{"formula": "the first transition state in the aqueous cleavage of the Si-Sb bond of SiF3-SbH2 (a cluster model of antimony-doped silicon) by HF2⁻", "case": "3 further explicit waters, etchant at 1 mol/L, associative path; at this point: Si-F forms", "xc": "B3LYP-D4/C-PCM", "interatomic distance r(Si-Sb) for the bond to the departing group [Å]": 2.574, "imag. freq. (abs. value) [1/cm]": 80, "incipient Si–F bond length [Å]": 2.336, "attack angle relative to the bond to the leaving group [°]": 79}